Simulation summary

Hf2ZrS6 (C2/m, no. 12), 2D form, 1 layer / DFT (PBE) / calculated band gap: 1.19 eV
NbSiC2 (R3m) / revPBE / electronic density of states near the Fermi level (within about 0.4 eV): 0.409 states/eV per atom
2H-MoSe2 (P63/mmc), Al substituting for Mo, under +3% of biaxial strain in the (0001) plane, 1 in 8 / DFT-LDA (remark: doubtful) / cell spin magnetic moment: 0.417 μ_B / maximum local spin moment: 0.091 μ_B
TaW2HfSe8 (P-6m2, no. 187), phosphorus-for-selenium substitution (site 2 of 4), 12.5% P / LAK / electronic density of states near the Fermi level (within about 0.4 eV): 0.349 states/eV per atom
LiMg3 (Fm-3m) / MEAM (force field) / volume per atom: 22.0 Å3/atom
BeSnP2 (I-42d), (110) surface, 3.8 Å film / DFT (PBEsol) / ionization potential: 5.45 eV
rock-salt SrTe (Fm-3m, no. 225) / DFT (PBEsol) / lattice parameter along the a axis: 6.609 Å / mass density: 4.953 g/cm³ / avg. NN distance rNN: 3.304 Å / minimum atomic pair distance r_min: 3.304 Å [experiment: a = 6.66 Å (cF8), density = 4.83 g/cm³ (rock-salt)]
AcOCl (P4/nmm, no. 129) / DFT (r2SCAN) / lattice parameter along the a axis: 4.258 Å / c-axis lattice parameter: 7.139 Å / mass density: 7.145 g/cm³ / avg. NN distance rNN: 2.733 Å / mean bond length at the Cl site for 13-fold coordination: 3.400 Å [experiment: a = 4.24, c = 7.07 Å (PbFCl type, X-ray diffraction), density = 7.23 g/cm³ (tetragonal)]
In4Al3GaAs4Sb4 (R3m, no. 160) / DFT (PBE) / enthalpy of mixing ΔH_mix from the R3m end members InGaAsSb and InAlAsSb: 0.579 meV atom⁻¹
Mn3Ge (Pm-3m, no. 221), (111)-oriented surface, 4.1 Å film / DFT (PBEsol) / electronic density of states near the Fermi level (within about 0.2 eV): 1.007 states/eV per atom / degree of spin polarisation around EF: 30.00 % / maximum local spin moment: 0.864 μ_B
InP, (110)-oriented surface, 10.4 Å film / WC (remark: doubtful: it includes the strain energy of another functional's geometry) / surface energy γ: 0.69 J m-2 [experiment: surface energy = 0.86 J/m² (single crystal, (110) face, indentation bend fracture)]
GeCSi6 (Cm, no. 8), (010)-oriented surface, 5.6 Å film / DFT (PBEsol) / WF: 4.77 eV